DFT results

With DD-RSH-CAM, we obtain for interstitial Mn in α-Si3N4 (P31c) (remark: a lower state may be missing; this method missed its lab check) a highest stable charge of 2 e and a lowest stable charge of -4 e. With r2SCAN+rVV10 with HSE06 band edges, we obtain for P on the Se site (P_{Se}) in wurtzite cadmium(II) selenide (remark: a further charge may be stable; this method missed its lab check) a highest stable charge of 0.00 e and a lowest stable charge of -1 e. With DD-RSH-CAM, we obtain for interstitial K in C (Fd-3m) (remark: the carriers may be the host's own; a lower state may be missing; a further charge may be stable; this method missed its lab check) a highest stable charge of 1 e and a lowest stable charge of 0.00 e. With DD-RSH-CAM, we obtain for a Cr interstitial (Cr_{i}) in h-boron nitride (remark: a lower state may be missing; this method missed its lab check) a highest stable charge of 2 e and a lowest stable charge of -1 e. Calculations on Hf on the Ga site (Hf_{Ga}) in ordered Ga0.125Al0.875N (Cm, No. 8) (alloy with ordered site occupancies) with r2SCAN with HSE06 band edges (remark: a further charge may be stable; this method missed its lab check) yield a highest stable charge of 1 e and a lowest stable charge of 0.00 e. Calculations on P on In's site in wurtzite InN (P63mc) with r2SCAN with HSE06 band edges (remark: a further charge may be stable; this method missed its lab check) yield a highest stable charge of 2 e and a lowest stable charge of 0.00 e. With DD-RSH-CAM, we obtain for a Pd interstitial (Pd_{i}) in rutile titanium(IV) oxide (remark: a further charge may be stable; a lower state may be missing; this method missed its lab check) a highest stable charge of 4 e and a lowest stable charge of 0.00 e. With DD-RSH-CAM, we obtain for Sb on the Si site (Sb_{Si}) in ordered Ge0.25Si0.75 (P-4m2, No. 115) (ordered alloy, Wyckoff position 2g with 2 Si and 2 Ge neighbors at an average distance of 2.38 Å) (remark: a further charge may be stable; this method missed its lab check) a highest stable charge of 1 e and a lowest stable charge of 0.00 e. Calculations on Sr on the Zr site (Sr_{Zr}) in monoclinic zirconium(IV) oxide with r2SCAN with HSE06 band edges (remark: a further charge may be stable) yield a highest stable charge of 0.00 e and a lowest stable charge of -2 e. With r2SCAN with HSE06 band edges, we obtain for interstitial W in zinc-blende AlAs (F-43m) (remark: a lower state may be missing; a charge may not be stable) a highest stable charge of 3 e. Calculations on P on Zr's site in HfZrO4 (Cmmm) with r2SCAN with HSE06 band edges (remark: this method missed its lab check) yield a highest stable charge of 1 e and a lowest stable charge of -1 e. Calculations on a Ru interstitial (Ru_{i}) in sphalerite zinc monoselenide with HSE06 (remark: a lower state may be missing; this method missed its lab check) yield a highest stable charge of 2 e and a lowest stable charge of 0.00 e.